AlTaO4 (space group #13) was studied in r2SCAN, where its average distance from the Al site to its 6 nearest neighbors equals 1.916 Å.